crystal  symmetry  case  method  remark  isotropic ²⁹Si hyperfine coupling a [MHz]  axial ²⁹Si hyperfine coupling b (A∥ = a + 2b) [MHz]
Si  -  interstitial C atom paired with Pt on a lattice site, charge -1, spin 1/2, about Cs symmetry, nucleus: Si with 4 Si at 2.33 to 2.37 Å, 3.29 Å from the atom with the most spin, mean of 2 alike  PBEsol on HSE06 geometries  another electronic state than HSE06's; the isotropic part lacks core polarization  -8.34  -0.65
β-Si$_{3}$N$_{4}$  P6$_{3}$/m, #176  C dopant on a Si site paired with a C dopant on a Si site, charge +1, spin 1/2, about Cs symmetry, nucleus: Si with 4 N at 1.73 to 1.79 Å, 1.79 Å from the atom with the most spin  PBEsol on HSE06 geometries  the isotropic part lacks core polarization  27.7  -0.65
4H-SiC  P6$_{3}$mc, #186  P dopant on a C site paired with a N dopant on a C site, 4H polytype, charge +1, spin 1/2, on the hexagonal site of C and the hexagonal site of C, about C1 symmetry, nucleus: Si with 2 C at 1.85 Å, 1 N at 1.88 Å and 1 P at 2.20 Å, with the most spin  PBEsol on HSE06 geometries  sensitive to the k-mesh; the isotropic part lacks core polarization  -67.9  -19.8